DFT results

formula & case & functional & remark & core-level Ru 3d5/2 binding energy (from the Fermi level, calibrated to one measured line) [eV] & core-level Ru 3d5/2 binding-energy shift (relative to the substrate's own line) [eV] \\
\hline
(2×2)-O/Ru(0001) (0.25 ML, hcp hollow) & surface Ru atom (bonded to H and 9 Ru, and to Si of the adsorbate; 1.2 Å below the adsorbate-free surface's top heavy atom) beside intact adsorbed SiH2(NEt2)2, surface concentration Γ = 0.57 nm⁻² & RPBE ΔSCF on r2SCAN+rVV10 geometries & its lab check passed, but had no case like this; partly dissociated, with a bond stretched by over 18%; at best metastable, as a reacted form is lower; a bond of the surface opens & 279.80 & -0.19 \\